Relaxed structures from a DFT study of Au on Si's site at the Frank partial of vacancy type in Si (Fd-3m)

They can include metastable forms and reference structures, such as a clean host or a free molecule. Learned potentials proposed many of the starting structures, and made any amorphous part.

The defect in the dipole's cell (AuSi615, charge +1), relaxed in r2SCAN:
616
Lattice="21.269 -20.057 -2.2998 19.0102 20.057 1.6686 0 0 15.3992" pbc="T T T"
Si 34.02 -6.039 -0.567
Si 34.009 -3.638 -0.573
Si 29.583 -3.119 -0.572
Si 36.249 -2.788 -0.596
Si 36.224 -0.393 -0.601
Si 31.849 -7.053 -0.534
Si 22.995 -13.389 -0.358
Si 23.028 -11.037 -0.364
Si 29.713 -10.605 -0.442
Si 25.257 -10.166 -0.393
Si 25.292 -7.806 -0.397
Si 20.741 -7.302 -0.359
Si 27.48 -6.801 -0.435
Si 20.736 -4.996 -0.357
Si 27.514 -4.421 -0.426
Si 22.938 -4.223 -0.367
Si 18.613 -1.136 -0.376
Si 18.427 -17.279 -0.327
Si 20.704 -16.527 -0.339
Si 20.738 -14.176 -0.336
Si 16.183 -13.316 -0.296
Si 16.201 -10.954 -0.292
Si 18.483 -10.34 -0.327
Si 18.501 -8.022 -0.338
Si 14.024 -6.876 -0.295
Si 14.04 -4.543 -0.333
Si 16.348 -4.168 -0.349
Si 22.779 -1.943 -0.305
Si 24.892 -1.122 -0.255
Si 11.764 -9.706 -0.193
Si 11.732 -7.319 -0.162
Si 24.807 1.147 -0.175
Si 7.359 -6.05 -0.083
Si 27.067 1.44 -0.059
Si 7.39 -3.634 -0.04
Si 9.661 -2.886 -0.047
Si 2.81 -0.384 0.049
Si 0.558 0.391 0.032
Si 7.311 0.438 0.132
Si 9.549 -0.351 0.244
Si 30.421 0.515 1.122
Si 13.187 -1.366 1.271
Si 32.733 -0.422 1.301
Si 39.681 -0.382 1.313
Si 37.427 0.393 1.298
Si 30.701 -6.324 1.391
Si 30.674 -3.89 1.394
Si 32.844 -2.865 1.351
Si 15.467 -1.138 1.426
Si 30.586 2.994 1.351
Si 32.875 3.676 1.376
Si 32.918 6.091 1.415
Si 26.368 -13.264 1.539
Si 26.395 -10.889 1.527
Si 28.574 -9.89 1.487
Si 28.605 -7.505 1.485
Si 24.133 -7.142 1.536
Si 24.141 -4.813 1.547
Si 26.338 -3.865 1.524
Si 15.441 1.129 1.527
Si 28.559 7.368 1.488
Si 28.524 9.753 1.519
Si 21.855 -17.29 1.582
Si 24.116 -16.494 1.573
Si 17.315 -14.124 1.62
Si 24.139 -14.132 1.564
Si 19.593 -13.425 1.594
Si 19.624 -11.085 1.592
Si 21.88 -10.319 1.565
Si 15.117 -10.087 1.641
Si 21.904 -7.986 1.561
Si 15.112 -7.743 1.625
Si 17.404 -7.239 1.59
Si 17.426 -4.94 1.577
Si 19.648 -4.227 1.57
Si 12.97 -3.653 1.59
Si 19.629 -1.922 1.558
Si 26.201 -1.557 1.624
Si 21.777 -1.15 1.612
Si 17.551 1.949 1.596
Si 23.964 4.187 1.647
Si 26.268 4.574 1.639
Si 26.272 6.909 1.609
Si 21.793 8.04 1.649
Si 21.803 10.359 1.649
Si 24.084 10.983 1.615
Si 24.094 13.344 1.627
Si 12.841 -10.631 1.716
Si 21.724 1.151 1.669
Si 17.368 4.228 1.676
Si 12.778 4.415 1.739
Si 19.568 5.006 1.662
Si 19.555 7.313 1.673
Si 14.995 7.806 1.715
Si 15.023 10.166 1.723
Si 17.251 11.043 1.69
Si 17.275 13.396 1.693
Si 19.531 14.186 1.668
Si 19.555 16.537 1.678
Si 21.83 17.29 1.666
Si 8.415 -6.991 1.826
Si 10.661 -6.364 1.788
Si 10.664 -3.946 1.836
Si 27.854 0.187 1.813
Si 23.871 1.914 1.755
Si 12.806 6.795 1.758
Si 10.561 10.595 1.778
Si 3.972 -3.552 1.915
Si 6.244 -2.802 1.901
Si 3.992 2.797 1.948
Si 10.695 3.141 1.934
Si 6.229 3.656 1.938
Si 6.24 6.049 1.913
Si 8.419 7.049 1.879
Si 6.193 -0.391 2.031
Si 3.951 0.405 1.984
Si 10.568 0.677 2.225
Au 29.738 -0.78 3.132
Si 12.612 -0.119 3.139
Si 36.261 -2.79 3.241
Si 36.273 -0.396 3.199
Si 34.019 0.402 3.173
Si 31.853 -7.062 3.31
Si 34.025 -6.047 3.275
Si 34.025 -3.649 3.258
Si 29.517 -3.201 3.35
Si 34.01 2.822 3.287
Si 36.286 3.566 3.27
Si 29.713 -10.604 3.408
Si 27.456 -6.84 3.423
Si 27.492 -4.485 3.446
Si 16.466 -1.898 3.371
Si 14.23 1.582 3.445
Si 29.647 4.006 3.359
Si 29.633 6.417 3.393
Si 31.877 7.04 3.357
Si 18.429 -17.279 3.52
Si 20.704 -16.529 3.509
Si 20.736 -14.179 3.514
Si 22.992 -13.395 3.492
Si 23.022 -11.046 3.487
Si 18.489 -10.336 3.523
Si 25.249 -10.182 3.459
Si 18.506 -8.016 3.512
Si 25.277 -7.83 3.459
Si 20.749 -7.296 3.49
Si 20.745 -4.988 3.491
Si 14.04 -4.543 3.517
Si 16.348 -4.169 3.5
Si 22.952 -4.216 3.48
Si 22.832 -1.933 3.518
Si 18.613 -1.137 3.47
Si 24.966 -1.122 3.548
Si 18.561 1.164 3.524
Si 25.184 7.777 3.538
Si 25.176 10.122 3.531
Si 27.449 10.68 3.462
Si 16.194 -13.311 3.554
Si 16.206 -10.95 3.559
Si 14.024 -6.877 3.556
Si 20.705 1.935 3.58
Si 27.352 3.664 3.56
Si 13.982 3.869 3.641
Si 20.666 4.241 3.581
Si 16.17 4.82 3.61
Si 22.884 4.962 3.57
Si 16.164 7.147 3.632
Si 22.896 7.261 3.569
Si 18.39 7.996 3.602
Si 18.404 10.329 3.609
Si 20.658 11.1 3.579
Si 13.899 13.265 3.648
Si 20.68 13.438 3.587
Si 16.127 14.137 3.62
Si 22.957 14.142 3.56
Si 16.141 16.501 3.618
Si 18.401 17.298 3.605
Si 11.765 -9.706 3.658
Si 11.732 -7.318 3.688
Si 24.956 1.14 3.655
Si 11.667 7.486 3.694
Si 11.703 9.877 3.695
Si 13.879 10.886 3.652
Si 7.358 -6.049 3.767
Si 7.389 -3.633 3.809
Si 9.66 -2.885 3.803
Si 27.263 1.342 3.785
Si 9.56 6.318 3.804
Si 2.809 -0.383 3.897
Si 0.557 0.39 3.876
Si 7.365 2.872 3.866
Si 9.548 3.888 3.852
Si 7.31 0.438 3.981
Si 9.547 -0.35 4.093
Si 30.831 0.402 5.015
Si 13.186 -1.366 5.121
Si 33.014 -0.439 5.123
Si 37.427 0.393 5.14
Si 30.729 -3.962 5.204
Si 32.895 -2.88 5.186
Si 39.683 -0.381 5.159
Si 32.9 3.677 5.233
Si 28.577 -9.895 5.342
Si 28.614 -7.511 5.337
Si 30.733 -6.367 5.261
Si 15.465 -1.137 5.274
Si 30.646 2.916 5.251
Si 32.931 6.092 5.265
Si 28.563 7.367 5.339
Si 21.856 -17.29 5.433
Si 24.116 -16.494 5.424
Si 24.139 -14.132 5.415
Si 19.598 -13.424 5.445
Si 26.369 -13.265 5.391
Si 19.625 -11.085 5.444
Si 26.396 -10.891 5.38
Si 21.879 -10.322 5.417
Si 21.898 -7.99 5.414
Si 17.405 -7.238 5.44
Si 24.124 -7.149 5.39
Si 17.427 -4.939 5.425
Si 24.125 -4.823 5.407
Si 19.651 -4.226 5.417
Si 26.314 -3.882 5.38
Si 12.969 -3.653 5.441
Si 19.649 -1.92 5.392
Si 21.804 -1.151 5.438
Si 15.44 1.13 5.375
Si 17.549 1.949 5.442
Si 28.525 9.753 5.37
Si 17.321 -14.121 5.472
Si 15.116 -10.089 5.491
Si 15.113 -7.744 5.476
Si 26.121 -1.584 5.512
Si 21.761 1.15 5.492
Si 17.368 4.228 5.524
Si 23.967 4.181 5.488
Si 26.27 4.564 5.476
Si 19.568 5.006 5.508
Si 26.277 6.902 5.451
Si 19.554 7.313 5.522
Si 21.792 8.041 5.496
Si 21.803 10.36 5.498
Si 17.25 11.043 5.538
Si 24.084 10.983 5.463
Si 24.094 13.344 5.476
Si 17.275 13.395 5.54
Si 19.531 14.187 5.516
Si 19.555 16.537 5.525
Si 21.83 17.291 5.515
Si 12.84 -10.636 5.566
Si 10.66 -6.363 5.638
Si 23.919 1.904 5.559
Si 12.776 4.415 5.589
Si 12.805 6.795 5.607
Si 14.993 7.806 5.564
Si 15.022 10.166 5.571
Si 10.563 10.59 5.625
Si 8.414 -6.99 5.675
Si 10.663 -3.945 5.686
Si 8.418 7.049 5.73
Si 3.972 -3.551 5.764
Si 6.243 -2.801 5.751
Si 27.755 0.113 5.818
Si 3.951 0.405 5.834
Si 3.991 2.797 5.798
Si 10.694 3.141 5.784
Si 6.228 3.656 5.788
Si 6.239 6.049 5.763
Si 6.192 -0.39 5.881
Si 10.566 0.677 6.075
Si 29.769 -0.67 6.818
Si 12.611 -0.119 6.989
Si 34.037 -6.057 7.13
Si 34.042 -3.66 7.108
Si 29.609 -3.147 7.102
Si 36.277 -2.794 7.095
Si 36.334 -0.4 7.078
Si 34.11 0.409 7.055
Si 34.037 2.825 7.14
Si 36.304 3.571 7.124
Si 31.871 -7.086 7.175
Si 16.474 -1.896 7.214
Si 29.636 3.996 7.19
Si 29.629 6.411 7.242
Si 31.875 7.033 7.205
Si 22.998 -13.388 7.343
Si 23.029 -11.037 7.338
Si 29.716 -10.61 7.262
Si 25.258 -10.166 7.308
Si 25.292 -7.807 7.308
Si 20.74 -7.301 7.342
Si 27.481 -6.8 7.268
Si 20.733 -4.994 7.344
Si 27.52 -4.421 7.286
Si 16.349 -4.167 7.348
Si 22.934 -4.22 7.334
Si 18.624 -1.136 7.307
Si 14.228 1.583 7.293
Si 27.448 10.68 7.311
Si 18.439 -17.276 7.375
Si 20.712 -16.525 7.363
Si 20.742 -14.175 7.366
Si 16.188 -13.319 7.404
Si 16.201 -10.956 7.409
Si 18.484 -10.341 7.373
Si 18.5 -8.021 7.363
Si 14.024 -6.876 7.405
Si 14.041 -4.542 7.366
Si 22.781 -1.939 7.38
Si 24.895 -1.116 7.427
Si 18.577 1.165 7.361
Si 20.725 1.934 7.406
Si 27.334 3.682 7.409
Si 20.666 4.241 7.426
Si 22.883 4.958 7.412
Si 22.897 7.258 7.413
Si 25.185 7.774 7.38
Si 25.176 10.12 7.377
Si 20.657 11.1 7.428
Si 20.68 13.439 7.435
Si 22.957 14.144 7.409
Si 11.764 -9.707 7.507
Si 11.732 -7.319 7.537
Si 24.872 1.15 7.531
Si 13.981 3.869 7.489
Si 16.17 4.82 7.458
Si 16.163 7.148 7.481
Si 11.667 7.485 7.545
Si 18.389 7.996 7.451
Si 11.703 9.876 7.545
Si 18.404 10.329 7.458
Si 13.88 10.884 7.502
Si 13.902 13.262 7.496
Si 16.129 14.136 7.468
Si 16.144 16.5 7.464
Si 18.404 17.299 7.453
Si 7.357 -6.047 7.616
Si 7.388 -3.632 7.659
Si 9.659 -2.884 7.653
Si 2.809 -0.383 7.746
Si 0.558 0.391 7.726
Si 27.152 1.384 7.683
Si 7.364 2.872 7.716
Si 9.548 3.888 7.702
Si 9.56 6.317 7.654
Si 7.307 0.438 7.833
Si 9.546 -0.35 7.944
Si 30.729 0.366 8.812
Si 32.967 -0.429 8.932
Si 30.734 -3.893 9.044
Si 32.912 -2.868 9.03
Si 13.195 -1.366 8.968
Si 39.704 -0.383 9.022
Si 37.461 0.396 9.012
Si 30.722 -6.328 9.086
Si 15.476 -1.136 9.12
Si 30.622 2.914 9.075
Si 32.89 3.661 9.077
Si 32.923 6.082 9.114
Si 26.369 -13.262 9.241
Si 26.398 -10.886 9.229
Si 28.578 -9.887 9.189
Si 28.616 -7.497 9.183
Si 24.126 -7.143 9.238
Si 24.128 -4.816 9.25
Si 26.317 -3.866 9.225
Si 19.622 -1.923 9.248
Si 15.447 1.131 9.218
Si 28.557 7.367 9.185
Si 28.523 9.754 9.219
Si 21.856 -17.29 9.287
Si 24.116 -16.493 9.276
Si 17.318 -14.123 9.321
Si 24.14 -14.131 9.266
Si 19.595 -13.424 9.295
Si 19.624 -11.085 9.293
Si 21.879 -10.32 9.266
Si 15.112 -10.092 9.341
Si 21.899 -7.988 9.263
Si 15.109 -7.747 9.325
Si 17.4 -7.241 9.29
Si 17.421 -4.943 9.276
Si 19.642 -4.228 9.269
Si 12.97 -3.652 9.29
Si 21.767 -1.149 9.299
Si 17.558 1.949 9.28
Si 23.954 4.19 9.34
Si 26.257 4.577 9.326
Si 26.269 6.911 9.302
Si 21.792 8.04 9.342
Si 21.802 10.359 9.346
Si 24.082 10.985 9.309
Si 24.092 13.346 9.324
Si 12.837 -10.639 9.414
Si 26.083 -1.575 9.369
Si 21.715 1.151 9.352
Si 23.858 1.919 9.431
Si 17.368 4.228 9.372
Si 12.778 4.416 9.439
Si 19.567 5.006 9.355
Si 19.553 7.313 9.369
Si 14.994 7.805 9.415
Si 15.024 10.166 9.421
Si 17.251 11.043 9.389
Si 17.276 13.395 9.39
Si 19.532 14.186 9.366
Si 19.556 16.537 9.375
Si 21.83 17.291 9.365
Si 8.414 -6.986 9.523
Si 10.66 -6.362 9.487
Si 10.664 -3.944 9.535
Si 12.806 6.795 9.458
Si 10.572 10.574 9.487
Si 3.97 -3.551 9.616
Si 6.242 -2.802 9.602
Si 3.989 2.796 9.649
Si 10.695 3.141 9.633
Si 6.227 3.655 9.639
Si 6.239 6.047 9.614
Si 8.419 7.045 9.583
Si 6.187 -0.39 9.733
Si 27.696 0.134 9.676
Si 3.944 0.404 9.688
Si 10.572 0.676 9.925
Si 29.709 -0.672 10.663
Si 12.62 -0.117 10.836
Si 36.274 -2.789 10.945
Si 36.306 -0.395 10.916
Si 34.072 0.409 10.885
Si 31.858 -7.053 11.014
Si 34.034 -6.048 10.977
Si 34.04 -3.652 10.961
Si 29.589 -3.14 10.958
Si 34.027 2.824 10.989
Si 36.297 3.569 10.973
Si 29.622 3.989 11.031
Si 29.716 -10.603 11.108
Si 27.48 -6.799 11.117
Si 27.511 -4.42 11.131
Si 16.468 -1.898 11.07
Si 14.24 1.583 11.141
Si 29.624 6.408 11.084
Si 31.869 7.029 11.053
Si 18.425 -17.279 11.228
Si 20.703 -16.528 11.213
Si 20.737 -14.177 11.216
Si 22.995 -13.389 11.193
Si 23.028 -11.037 11.187
Si 18.482 -10.342 11.223
Si 25.257 -10.165 11.157
Si 18.499 -8.023 11.212
Si 25.291 -7.806 11.156
Si 20.739 -7.302 11.19
Si 20.733 -4.995 11.191
Si 14.04 -4.543 11.216
Si 16.347 -4.168 11.2
Si 22.933 -4.22 11.181
Si 22.758 -1.941 11.233
Si 18.614 -1.136 11.169
Si 18.552 1.164 11.216
Si 25.177 7.785 11.228
Si 25.173 10.128 11.226
Si 27.446 10.686 11.157
Si 16.184 -13.319 11.253
Si 16.2 -10.957 11.258
Si 14.022 -6.877 11.255
Si 24.863 -1.112 11.28
Si 20.692 1.937 11.266
Si 27.319 3.69 11.253
Si 13.983 3.868 11.339
Si 20.658 4.244 11.277
Si 16.172 4.82 11.309
Si 22.873 4.965 11.265
Si 16.165 7.148 11.331
Si 22.891 7.264 11.265
Si 18.391 7.996 11.302
Si 18.404 10.329 11.309
Si 20.658 11.099 11.278
Si 20.679 13.439 11.287
Si 16.134 14.134 11.322
Si 22.956 14.142 11.26
Si 16.151 16.498 11.32
Si 18.409 17.298 11.307
Si 11.762 -9.706 11.356
Si 11.731 -7.319 11.387
Si 24.834 1.154 11.381
Si 11.67 7.48 11.4
Si 11.709 9.869 11.404
Si 13.883 10.881 11.355
Si 13.909 13.259 11.352
Si 7.358 -6.049 11.466
Si 7.389 -3.633 11.509
Si 9.661 -2.885 11.503
Si 27.109 1.398 11.534
Si 9.562 6.314 11.506
Si 2.806 -0.383 11.607
Si 0.552 0.39 11.595
Si 7.365 2.871 11.566
Si 9.55 3.886 11.553
Si 7.31 0.437 11.681
Si 9.549 -0.351 11.792
Si 30.714 0.385 12.626
Si 13.19 -1.365 12.819
Si 32.939 -0.42 12.775
Si 30.715 -6.316 12.939
Si 30.722 -3.876 12.904
Si 32.899 -2.859 12.879
Si 39.663 -0.38 12.882
Si 37.398 0.393 12.878
Si 30.613 2.927 12.917
Si 32.882 3.664 12.926
Si 28.578 -9.885 13.036
Si 28.615 -7.496 13.031
Si 15.47 -1.136 12.974
Si 32.919 6.083 12.963
Si 28.551 7.378 13.025
Si 21.855 -17.29 13.134
Si 24.116 -16.493 13.124
Si 24.14 -14.13 13.115
Si 19.59 -13.427 13.144
Si 26.369 -13.261 13.089
Si 19.622 -11.087 13.142
Si 26.398 -10.885 13.077
Si 21.877 -10.321 13.115
Si 21.898 -7.988 13.111
Si 17.401 -7.24 13.14
Si 24.125 -7.143 13.085
Si 17.424 -4.942 13.126
Si 24.127 -4.815 13.097
Si 19.644 -4.228 13.119
Si 26.313 -3.861 13.072
Si 12.97 -3.652 13.139
Si 19.625 -1.923 13.107
Si 15.444 1.13 13.075
Si 17.554 1.95 13.144
Si 26.263 6.925 13.146
Si 28.521 9.76 13.063
Si 17.311 -14.127 13.171
Si 15.113 -10.089 13.19
Si 15.11 -7.745 13.174
Si 26.067 -1.57 13.208
Si 21.771 -1.149 13.162
Si 21.694 1.151 13.204
Si 17.368 4.228 13.224
Si 23.946 4.193 13.191
Si 26.243 4.596 13.166
Si 19.568 5.006 13.21
Si 19.554 7.313 13.222
Si 21.792 8.04 13.197
Si 21.803 10.359 13.198
Si 17.252 11.043 13.241
Si 24.083 10.983 13.163
Si 24.094 13.344 13.176
Si 17.276 13.396 13.246
Si 19.532 14.187 13.22
Si 19.554 16.537 13.232
Si 21.829 17.291 13.219
Si 12.838 -10.635 13.263
Si 10.66 -6.363 13.337
Si 23.83 1.921 13.282
Si 12.78 4.412 13.29
Si 12.809 6.791 13.311
Si 14.996 7.805 13.267
Si 15.025 10.166 13.275
Si 10.565 10.595 13.329
Si 8.414 -6.99 13.375
Si 10.664 -3.945 13.385
Si 8.42 7.05 13.43
Si 3.973 -3.552 13.466
Si 6.244 -2.802 13.452
Si 27.665 0.148 13.504
Si 3.954 0.405 13.537
Si 3.992 2.797 13.5
Si 10.696 3.139 13.484
Si 6.23 3.657 13.488
Si 6.241 6.05 13.463
Si 6.194 -0.391 13.582
Si 10.569 0.676 13.774
Si 29.68 -0.629 14.476
Si 12.614 -0.119 14.689
Si 33.945 0.401 14.788
Si 34.004 2.822 14.844
Si 36.283 3.563 14.824
Si 16.466 -1.898 14.922
Si 29.608 4.03 14.862
Si 29.617 6.433 14.924
Si 31.868 7.035 14.901
Si 14.233 1.581 14.994
Si 27.448 10.68 15.01
Si 18.561 1.165 15.075
Si 20.705 1.936 15.133
Si 27.309 3.722 15.087
Si 20.663 4.242 15.132
Si 22.88 4.963 15.123
Si 22.895 7.262 15.119
Si 25.183 7.778 15.087
Si 25.175 10.122 15.081
Si 20.659 11.099 15.13
Si 20.681 13.438 15.137
Si 22.958 14.142 15.11
Si 13.984 3.866 15.191
Si 16.172 4.819 15.16
Si 16.166 7.147 15.183
Si 11.667 7.487 15.246
Si 18.391 7.995 15.153
Si 11.703 9.88 15.248
Si 18.405 10.328 15.159
Si 13.879 10.888 15.205
Si 13.899 13.268 15.205
Si 16.126 14.139 15.174
Si 16.137 16.504 15.177
Si 18.398 17.299 15.161
Si 7.366 2.872 15.416
Si 9.55 3.887 15.401
Si 9.561 6.317 15.354
